antifluorite K2IrCl6: calculated and measured properties

Formation energy. Calculations give -1.224 eV/atom with DFT (PBE) and -1.483 eV/atom with r2SCAN+rVV10. In the lab it is -286 kcal/mol, or -1.38 eV/atom (formation enthalpy, single crystal).